First-principles data

alpha-quartz silica [#154], Mg$_{\mathrm{Si}}$–P$_{\mathrm{Si}}$ pair, C1-symmetric defect with net charge -1 by HSE06 at r2SCAN's lattice → bond length P-O (the shortest at the defect) 1.466 Å